Computed values

Q: What does DFT-r2SCAN give for the (110) surface of Al₅O₆(BO₃) (space group Cmc2₁, orthorhombic) (terminated by B over O)?
A: The surface energy is 1.98 J/m².

Q: What does DFT-r2SCAN give for the (010) surface of K₂Cu(CO₃)₂ (space group Fdd2, orthorhombic) (terminated by O over O, a half-occupied layer of C and KO)?
A: The surface energy is 0.40 J/m².

Task: estimate the r2SCAN+U result for the (001) surface of sodium iron oxide Na₄Fe₂O₅ (space group P2₁/c, monoclinic) (terminated by 2 Na over 2 O).
Answer: surface energy 0.58 J/m²

Task: estimate the DFT-r2SCAN result for the (013) surface of Ta-Rh compound TaRh₂ (space group Pnma, orthorhombic) (terminated by TaRh₂ over TaRh₂).
Answer: surface energy 2.40 J/m²